DFT results

boron antimonide (P4$_{2}$/mnm), +3.6% shear strain between [110] and [001] | PBEsol+D3(BJ) | electron effective mass m* 0.35 mₑ
Cu4Sb4Se3STe4 (Pm), -3% biaxial strain in the (001) plane | r2SCANh | computed electronic band gap 1.00 eV